DFT results

MgIn2SnP4 (P-42m, No. 111) was studied in r2SCAN+rVV10, where its net moment equals 0.00 μB/atom.
Tl2WO4 (P-3m1, No. 164) was studied in G0W0@r2SCAN (with r2SCAN's spin-orbit coupling added), where its theoretical least direct gap by G0W0 with spin-orbit coupling equals 5.04 eV and its theoretical excess of the least direct gap over the band gap by G0W0 with spin-orbit coupling equals 0.20 eV.